Computed values

crystal & space group & case & method & remark & result \\
\hline
NbV5W4 & P4/mmm & (101) surface, 12.0 Å film & MACE-MPA-0 (machine-learned potential) & - & surface energy σ 3.3 J/m^2 \\
SrV3O8 & C2/m & (110) surface, 9.3 Å film & DFT-PBEsol & - & conduction band minimum below the vacuum level 4.6 eV \\
Pt$_{4}$Sr$_{3}$Ge$_{2}$ & C2/m, No. 12 & barium substitutional on strontium (12-fold site), 1 in 9 & PET-OMat-S (machine-learned potential) & - & substitutional energy 0.1 eV \\
Al$_{2}$Cu$_{3}$Ag$_{2}$ & P3m1, No. 156 & indium substitutional on aluminum (site 3 of 4), 6.25% In & hybrid DFT (HSE06) & - & density of electronic states g(E) within roughly 0.4 eV on either side of the Fermi level 0.202 states/eV per atom \\
NaHSe (sodium hydroselenide) & Ama2, No. 40 & arsenic substitutional on selenium, 1 in 16 & TASK & - & total spin moment per cell 0.998 μ_B; largest single-site spin moment (m$_{max}$) 0.415 μ_B \\
Cu$_{2}$NiMo & P4mm, No. 99 & - & DFT-PBEsol & - & formation energy from the elements 0.0 eV/atom \\
PtRh$_{2}$Y$_{5}$ & Fmmm, No. 69 & - & DFT (r2SCAN) & - & density of electronic states g(E) within roughly 0.4 eV on either side of the Fermi level 0.772 states/eV per atom \\
HgNa$_{2}$Se$_{2}$ & I4/mmm, No. 139 & (1 0 0) face, 10.6 Å film & hybrid DFT (HSE06) & - & avg. NN distance r$_{NN}$ 2.589 angstrom; extent of the slab's atomic coordinates along the surface normal 8.761 angstrom; separation of the closest pair of atoms 2.417 angstrom \\
Ni$_{2}$CoMo$_{3}$Si$_{3}$ & Imm2, No. 44 & (0 1 0) face, 8.1 Å film & DFT-PBEsol & - & surface energy σ 2.0 J/m^2 \\
ordered PdIn$_{0.5}$Ga$_{0.5}$ & P6$_{3}$/mmc, No. 194 & cadmium substitutional on indium, 1 in 8 & optB88-vdW & doubtful: it includes the strain energy of another functional's geometry & substitutional energy 0.3 eV \\
MoZrSeTe$_{3}$ & P3m1, No. 156 & iodine substitutional on tellurium (site 3 of 3), 1 in 12 & PET-OMat-S (machine-learned potential) & doubtful: it includes the strain energy of another functional's geometry & substitutional energy -0.5 eV \\
GaIn$_{2}$Se$_{3}$ & C2/m, No. 12 & mercury substitutional on indium (next to 1 In and 3 Se), 1 in 12 & SevenNet-0+D3(BJ) (machine-learned potential) & doubtful: it relaxed to a cell whose proportions differ from the given one's by over 8% & substitutional energy 0.7 eV \\
Sc2Zn2O5 & P-3m1 & - & DFT-PBEsol & - & conduction-band effective mass 0.48 m_e \\
NiCo$_{2}$Ti & P4/mmm, No. 123 & neutral vacant cobalt site, 32-atom cell, from the pure elements & r²SCAN+rVV10 & doubtful: it includes the strain energy of another functional's geometry & formation enthalpy 2.1 eV \\
Cu$_{2}$Pt$_{3}$ & R-3m, No. 166 & neutral vacant copper site, 35-atom cell & DFT (r2SCAN) & - & average outward relaxation of the first-neighbor shell around the defect -0.022 angstrom; largest displacement magnitude among host-lattice atoms 0.039 angstrom \\
Zr3Fe & P4/mmm & - & hybrid DFT (HSE06) & - & density of electronic states g(E) within roughly 0.4 eV on either side of the Fermi level 0.797 states/eV per atom; spin polarization ratio near the Fermi energy -5.13 %; largest single-site spin moment (m$_{max}$) 1.968 μ_B \\